α-cristobalite SiO$_2$(101) with 4.9 F atoms per nm², ligand transfer F* + AlCl(CH3)2 → CH3* + AlFCl(CH3), which hands CH3 to a top Si atom (originally bonded to 3 O and 1 F), periodic surface cell, 1.63 nm² in area by transition-state theory on ωB97M-V//r2SCAN+rVV10 (remark: r2SCAN+rVV10 missed its lab check on barriers; a higher saddle may lie on the way) -> log10 of the rate of crossing the barrier in s⁻¹ (from the gas at 1 Torr, per free site, 150 °C) -5.3, log10 of the rate of crossing the barrier in s⁻¹ (from the gas at 1 Torr, per free site, 250 °C) -4.4, log10 of the rate of crossing the barrier in s⁻¹ (from the gas at 1 Torr, per free site, 350 °C) -3.8, log10 of the rate constant of crossing the barrier in s⁻¹ (from the adsorbed state, 150 °C) 0.6, log10 of the rate constant of crossing the barrier in s⁻¹ (from the adsorbed state, 250 °C) 2.6, log10 of the rate constant of crossing the barrier in s⁻¹ (from the adsorbed state, 350 °C) 4.0
Si(111), with one H on each top Si atom, etch step (*Si)GeCl3 + HCl(g) → *SiH + GeCl4(g) (HCl breaking the last Ge-Si back bond), 1.15 nm² cell by transition-state theory on HSE06-D3(BJ)//r2SCAN+rVV10 with a ωB97M-V cluster correction (remark: r2SCAN+rVV10 missed its lab check on barriers) -> log10 of the rate of crossing the barrier in s⁻¹ (from the gas at 1 Torr, per free site, 25 °C) -39.1, log10 of the rate of crossing the barrier in s⁻¹ (from the gas at 1 Torr, per free site, 250 °C) -21.0, log10 of the rate of crossing the barrier in s⁻¹ (from the gas at 1 Torr, per free site, 600 °C) -11.3, log10 of the rate constant of crossing the barrier in s⁻¹ (from the adsorbed state, 25 °C) -33.6, log10 of the rate constant of crossing the barrier in s⁻¹ (from the adsorbed state, 250 °C) -14.2